compound	system	method	remark	reverse activation barrier with respect to the adsorbed final state [eV]
hydroxylated β-Ga2O3(010) with 5.8 terminal and 5.8 bridging OH per nm²	etch step *Ga + *OH + HBr(g) → *Ga-Br + H2O(g) (HBr turning OH into H2O), simulation cell of 1.37 nm²	RPBE//r²SCAN+rVV10	not checked against measurements; a barrierless path may exist; a higher saddle may lie on the way; the saddle covers only a later part of the step; the saddle covers only part of the step	0.27